DFT results

r2SCAN and r2SCAN+rVV10 run on hexagonal zirconium diselenide (ZrSe2) [#186] finished: static εr = 38
r2SCAN+rVV10 and r2SCAN run on rock salt thallium bromide finished: effective LO phonon energy ħω_LO = 14 meV